Simulation summary

Task: estimate the r2SCAN+rVV10 result for a W atom (bonded to 5 Cl, and to 3 Cu of the surface) of intact adsorbed WCl5 on clean Cu(111) (adsorbed at a surface density of 1.14 × 10¹⁴ per cm²) (remark: may be in another magnetic state).
Answer: shortest W–Cl bond length 2.30 Å, longest W–Cl bond length 2.51 Å, minimum adsorbate–substrate bond length d(W–Cu) 2.55 Å, longest W–Cu bond length to the surface 2.91 Å and vertical position with respect to the top non-H surface atom prior to adsorption 2.3 Å